Computed values

When Na2PuSnCl8 [#10] is calculated with HSE06 hybrid DFT, the calculated band-gap energy is 0.17 eV.
We ran r²SCAN shifted to the HSE06 gap on pyrochlore Tm2Ru2O7 and found that its optical absorption coefficient for vertical transitions at a wavelength of 589 nm is 9.4 per μm and its photovoltaic efficiency limit of a 0.5 μm film from direct optical transitions is 21.4 %.